Computed values

Q: What does r2SCAN+rVV10 give for monoclinic Ge2WO7 in No. 5?
A: The formation energy is -1.95 eV/atom.

Q: What does r2SCAN+rVV10 give for monoclinic Nb2Sn2O5 in No. 4?
A: The formation energy is -2.21 eV/atom.

Task: estimate the DFT (r2SCAN) result for SrSc2TiS6 in P63/mcm (no spin).
Answer: formation energy -2.04 eV/atom

Experiment gives MnO (cubic, Fm-3m) a formation enthalpy of -385 kJ/mol (298 K).
Task: estimate the r2SCAN+U result for hexagonal manganese(II) oxide in No. 194.
Answer: formation energy -1.95 eV/atom

Task: estimate the DFT (r2SCAN) result for triclinic RbSc3In3NO2F20 in No. 2.
Answer: formation energy -3.09 eV/atom

Task: estimate the DFT (r2SCAN) result for PdHf2O5 in P1.
Answer: formation energy -2.91 eV/atom

Task: estimate the DFT (r2SCAN) result for cubic Ir3Fe in No. 221.
Answer: formation energy -0.08 eV/atom

Q: What does DFT (r2SCAN) give for trigonal Ru16Sc15N15 in No. 143 (no spin)?
A: The formation energy is -1.23 eV/atom.

Task: estimate the r2SCANh result for tetragonal InZnBaKO4 in No. 82.
Answer: formation energy -1.94 eV/atom

Task: estimate the DFT (r2SCAN) result for NaAlTe2 in Pmc21.
Answer: formation energy -0.80 eV/atom

Q: What does hybrid DFT (HSE06) give for BaLaGaTcO6 in R3?
A: The formation energy is -2.48 eV/atom.

Task: estimate the DFT (r2SCAN) result for trigonal Ga2CuSi2 in No. 164.
Answer: formation energy -0.03 eV/atom

Task: estimate the r2SCAN+rVV10 result for rhombohedral Fe3Mn4Sb3 in No. 160.
Answer: formation energy -0.10 eV/atom

Q: What does DFT (r2SCAN) give for MoNiIrSi2 in P21/m?
A: The formation energy is -0.53 eV/atom.

Task: estimate the DFT (r2SCAN) result for monoclinic NbIn2O5 in No. 7.
Answer: formation energy -2.20 eV/atom

Task: estimate the DFT (r2SCAN) result for tetragonal AlFeMn in No. 107.
Answer: formation energy -0.14 eV/atom